First-principles data

1. hydroxylated α-cristobalite SiO$_{2}$(101) (single silanols, 4.9 OH/nm²), band of the bend of CH bonded to two C and Hf (mixed with the C-C stretch of CH bonded to two C and Hf; the 3rd highest in wavenumber of 6 such; 4 modes per cell) at the reacting site before the step O-Hf(C5H5)2Cl* + H2O → O-Hf(C5H5)2(OH)* + HCl (earlier: HfCp2Cl2 binds at O-H and loses Cl as HCl), 1.6 nm² cell: r2SCAN+rVV10 (remark: such values missed their lab check in r2SCAN+rVV10) harmonic wavenumber (intensity-weighted mean) 1085 cm-1
2. aminated monoclinic HfO2(001), with 3.8 bridging NH2 and 3.8 bridging OH per nm², band of the bend of OH bonded to two Hf (the higher in wavenumber of 2 such; one mode per cell) at the reacting site before the step N-H* + SiMe3(NMe2) → N-SiMe3* + HNMe2, 1.1 nm² cell: r2SCAN+rVV10 (remark: such values missed their lab check in r2SCAN+rVV10) harmonic wavenumber 1212 cm-1, harmonic wavenumber with D in place of H 874 cm-1
3. pristine Ru(0001), band of the antisymmetric deformation of CH3 bonded to Al (2 modes per cell) at the reacting site after the step AlMe3 → AlMe2* + Me*, 1.0 nm² cell: r2SCAN+rVV10 (remark: such values missed their lab check in r2SCAN+rVV10; the product may have lower forms) harmonic wavenumber (intensity-weighted mean) 1431 cm-1, harmonic wavenumber with D in place of H 1035 cm-1
4. H/Ge(001)-(2×1) (fully covered apart from the reacting sites), band of the scissor of BH2 bonded to two Ge (one mode per cell) at the reacting site after the step B2H6(g) → BH3* + BH3(g) (at the two atoms of one dimer (bare Ge and bare Ge)), 2.6 nm² cell: r2SCAN+rVV10 (remark: the product may have lower forms) harmonic wavenumber 1053 cm-1, harmonic wavenumber with D in place of H 784 cm-1
5. MgO, substitutional titanium impurity at the magnesium site adjacent to a substitutional boron impurity at the magnesium site, charge +3, Cs symmetry, local vibrational mode: the 4th highest of 4: r²SCAN (remark: its lab check passed, but had no case like this) harmonic wavenumber 761 cm-1, harmonic wavenumber (¹⁰B in place of ¹¹B at the defect's B) 783 cm-1
6. InP, antisite phosphorus on the indium sublattice adjacent to a substitutional cadmium impurity at the indium site, charge -1, C1 symmetry, local vibrational mode: the 6th highest of 10, mostly of atoms other than the defect's P, in a phonon gap: r²SCAN (remark: its lab check passed, but had no case like this) harmonic wavenumber 268 cm-1
7. β-Si3N4(10-10) with 4.5 NH2 and 4.5 NH per nm², band of the scissor of NH2 bonded to Si (4 modes per cell) at the reacting site before the step N-H* + Hf(NMe2)4 → N-Hf(NMe2)3* + HNMe2, 1.3 nm² cell: rev-vdW-DF2 (remark: such values missed their lab check in r2SCAN+rVV10) harmonic wavenumber (intensity-weighted mean) 1540 cm-1
8. Si(100)-(2×1), with one NH2 and one H on each dimer, and every NH2 on the same side of the row, loss peak (mostly the scissor of NH2 bonded to Si) in the infrared difference spectrum (after less before, reacting groups only, field normal to the surface, 20 cm-1 line width) of the step N-H* + Hf(NEtMe)4 → N-Hf(NEtMe)3* + HNEtMe, 1.2 nm² cell: r2SCAN+rVV10 (remark: the product may have lower forms) harmonic wavenumber 1569 cm-1
9. pristine Mo(110), band of the rock of CH3 bonded to Ga and Mo (the higher in wavenumber of 2 such; one mode per cell) at the reacting site after the step GaMe3 → GaMe2* + Me*, 1.1 nm² cell: r2SCAN+rVV10 (remark: such values missed their lab check in r2SCAN+rVV10; the product may have lower forms) harmonic wavenumber 664 cm-1, harmonic wavenumber with D in place of H 500 cm-1
10. 4H-SiC (P63mc), Mg on Si's site next to S on C's site, 4H polytype, charge 0, C3v symmetry, local vibrational mode: the highest of 3, mostly of atoms other than the defect's Mg, 2-fold degenerate: r²SCAN (remark: may lie within the host's longitudinal optical band) harmonic wavenumber 978 cm-1
11. pristine Ir(111), band of the bend of IrH bonded to 9 Ir and Si (the higher in wavenumber of 2 such; one mode per cell) at the reacting site after the step SiH3* → SiH2* + H* (earlier: SiH4 dissociates at its bond to H), 1.0 nm² cell: r2SCAN+rVV10 (remark: such values missed their lab check in r2SCAN+rVV10; one H had left the Si atom beforehand, which the equation doesn't show; the product may have lower forms) harmonic wavenumber 418 cm-1, harmonic wavenumber with D in place of H 313 cm-1